Compound & Space group & System & Theory & Theoretical electronic band gap [eV] \\
\hline
TaRuSb & F-43m & +3.6% uniaxial strain along [001] & DFT (LDA) & 0.49 \\
Li2RaSnSe4 & I-42m & - & PBEsol+SOC & 1.72 \\
rhombohedral CaCuF6 & R-3 & +1.6% biaxial strain parallel to (0001) & r2SCAN+D3(BJ)-ATM & 0.00 \\
rhombohedral Ge3Si & R-3m & - & DFT-HSE06 & 0.93 \\